First-principles data

Task: estimate the optB88-vdW result for Pt2CuZn [P4/mmm] (remark: doubtful: the average over energy may be far from the value at the Fermi level itself, and can even change the other way).
Answer: N(E) within ~0.4 eV of EF 0.551 states/eV per atom

Task: estimate the rMS-RPBEl result for Y_Au in A15 V3Au (1 in every 8 substituted).
Answer: N(E) within ~0.4 eV of EF 1.317 states/eV per atom

Q: What does OFR2 give for P_Sb in La2AsSb [R-3m] (1 in every 7 substituted)?
A: The N(E) within ~0.4 eV of EF is 0.154 states/eV per atom.

Q: What does PBEsol give for Er_Cd in NaCl-type cadmium selenide (1 in every 16 substituted) (remark: doubtful)?
A: The N(E) within ~0.4 eV of EF is 0.290 states/eV per atom and the DOS spin polarization near EF is -62.15 %.